Computed values

When the (310) surface of spinel MgGa2O4 (Fd-3m) is calculated with r²SCAN, the surface energy σ is 1.60 J/m². When the (111) surface plane of Dy2O3 (Pnma) is calculated with r²SCAN, the surface energy σ is 1.21 J/m². When the (100) surface plane of TeSeO4 (P2_1) is calculated with r2SCAN+rVV10, the surface energy σ is 0.42 J/m². When the (201) surface of LaNiGa (Pnma) (no spin) is calculated with r²SCAN, the surface energy σ is 1.11 J/m². We ran r2SCAN+rVV10 on the (111) surface of Na3SbO (Cmc21) (remark: may be polar) and found that its surface energy σ is 0.44 J/m². When the (100) surface plane of Al2V3O8 (P4_32_12) is calculated with r²SCAN, the surface energy σ is 1.23 J/m². When the (11-1) surface plane of Sc7Hf12ZrMo4N24 (C2) is calculated with r²SCAN, the surface energy σ is 2.16 J/m². We ran r²SCAN on the (100) surface plane of BeSiP2 (I-42d) and found that its surface energy σ is 1.36 J/m².